Calculated properties

| Compound | Symmetry | System | Theory | Result |
|---|---|---|---|---|
| NbS3-I | P-1 | Cr substituting for Nb (site 1 of 2), 1 in 8 | r2SCAN+rVV10 | lattice parameter a 5.035 Å; b 6.773 Å; c-axis lattice parameter 9.127 Å; average distance from the dopant site to its 8 nearest neighbors 2.589 Å; change in average atomic volume 0.413 % |
| orthorhombic TaWV2S8 (tantalum tungsten vanadium sulfide) | Pmm2, #25 | - | rVV10 | lattice parameter a 3.259 Å; b 12.20 Å; c-axis lattice parameter 5.646 Å |